Computed values

At the PET-MAD-S 1.6 (machine-learned potential) level, Sr4RhAg3 (R-3m, No. 166) shows a G_H of 16.27 GPa, a Young's modulus (Voigt–Reuss–Hill average) of 42.92 GPa, a C11 of 58.99 GPa, a C12 of 29.83 GPa, a C13 of 27.92 GPa and a C33 of 66.63 GPa. At the PBEsol level, VCoSi (R-3m) shows a G_H of 86.21 GPa, a Young's modulus (Voigt–Reuss–Hill average) of 225.3 GPa, a C11 of 292.8 GPa, a C12 of 148.0 GPa and a C13 of 142.8 GPa. At the PBEsol level, NaCaTlSn (F-43m, No. 216) shows a G_H of 24.22 GPa, a Young's modulus (Voigt–Reuss–Hill average) of 58.39 GPa, a C11 of 61.65 GPa, a C12 of 18.71 GPa, a C44 of 26.26 GPa and a ν_VRH of 0.205. According to MACE-MPA-0 (machine-learned potential), Hf2Zr2CN3 (P3m1, No. 156) has a G_H of 141.2 GPa, a Young's modulus (Voigt–Reuss–Hill average) of 356.2 GPa, a C11 of 466.4 GPa, a C12 of 161.7 GPa, a C13 of 119.4 GPa and a C33 of 507.2 GPa. According to PET-OMAD-S (machine-learned potential), ordered BeSnP1.5Sb0.5 (C2, No. 5) (cell parameters taken from Be2Sn2P3As) has a G_H of 40.42 GPa, a Young's modulus (Voigt–Reuss–Hill average) of 104.8 GPa, a ν_VRH of 0.296, a v_L (polycrystal) of 5.354 km/s, an isotropic aggregate V_S of 2.883 km/s and an elastic-constant Debye temperature T_D of 352.6 K. According to MACE-MPA-0 (machine-learned potential), Nb3NiO8 (Cm, No. 8) has a G_H of 36.99 GPa, a Young's modulus (Voigt–Reuss–Hill average) of 102.2 GPa, a ν_VRH of 0.381, a v_L (polycrystal) of 6.422 km/s, an isotropic aggregate V_S of 2.817 km/s and an elastic-constant Debye temperature T_D of 394.6 K. At the SevenNet-0 (machine-learned potential) level, SbIr7 (Fm-3m, No. 225) shows a G_H of 51.09 GPa, a Young's modulus (Voigt–Reuss–Hill average) of 145.4 GPa, a maximum phonon frequency at Γ (simulation cell) of 142.4 cm-1, a ν_VRH of 0.423, a v_L (polycrystal) of 4.389 km/s and an isotropic aggregate V_S of 1.604 km/s. According to SevenNet-0 (machine-learned potential), Rb3SiTe3 (C2/m, No. 12) (cell parameters taken from K3SiTe3) has a G_H of 6.41 GPa, a Young's modulus (Voigt–Reuss–Hill average) of 16.96 GPa, a ν_VRH of 0.323, a v_L (polycrystal) of 2.462 km/s, an isotropic aggregate V_S of 1.259 km/s and an elastic-constant Debye temperature T_D of 123.7 K. According to r²SCAN+rVV10, MgMnCl4 (P2/m, No. 10) has a G_H of 13.80 GPa, a Young's modulus (Voigt–Reuss–Hill average) of 34.84 GPa, a maximum spin magnetic moment on a single atom of 4.522 μ_B and a ν_VRH of 0.262. According to PET-MAD-S 1.6 (machine-learned potential), ZrAgGa (P-62m, No. 189) has a G_H of 34.08 GPa, a Young's modulus (Voigt–Reuss–Hill average) of 93.20 GPa, a C11 of 157.9 GPa, a C12 of 86.29 GPa, a C13 of 108.7 GPa and a C33 of 131.0 GPa. At the SevenNet-0 (machine-learned potential) level, Zr4AgIn3 (P4/mmm, No. 123) shows a G_H of 23.10 GPa, a Young's modulus (Voigt–Reuss–Hill average) of 64.46 GPa, a C11 of 121.1 GPa, a C12 of 82.52 GPa, a C13 of 98.79 GPa and a C33 of 133.2 GPa. At the r2SCAN level, Ga7As4Sb3 (R3, No. 146) (cell parameters taken from In7As4Sb3) shows a G_H of 27.31 GPa, a Young's modulus (Voigt–Reuss–Hill average) of 54.86 GPa, a C11 of 56.09 GPa, a C12 of 0.65 GPa, a C13 of -1.69 GPa and a C33 of 59.27 GPa.